AgZn7Ga4 [P-3m1], Li substituting for Ag, 1 in 4 by optB88-vdW → N(E) within ~0.4 eV of E_F 0.273 states/eV per atom
(100)-oriented AgAlTe₂ surface [Pmn2₁], 8.8 Å thick film by DFT (PBEsol) → ionization potential 5.4 eV
CdVO₃ [Pnma], neutral oxygen vacancy defect (4-fold site), 40-atom host supercell, chemical potentials taken from the elemental phases by DFT (PBEsol) → defect formation energy 3.7 eV
K₂NaInSb₂ [Cmce], neutral antimony vacancy defect (9-fold site), 24-atom supercell by DD-RSH-CAM → net magnetic moment of the simulation cell (spin only) 1 Bohr magnetons, max. atomic spin moment m_s 0.105 Bohr magnetons
SnGeC4Si2 [I-4] by DFT-LDA → calculated E_gap 1.5 eV
(010)-oriented LiVTiSe₄ surface [Cm], 6.9 Å thick film by HSE06 hybrid DFT → ionization potential 6.0 eV
(0001)-oriented Ca₃InN₃ surface [P6₃/m], 7.5 Å thick film by rMS-RPBEl → electron affinity χ 2.7 eV
(100)-oriented Cd₅OS₄ surface [I-4m2], 6.1 Å thick film by DFT-LDA (remark: doubtful: it includes the strain energy of another functional's geometry) → γ_surf 0.6 J m⁻²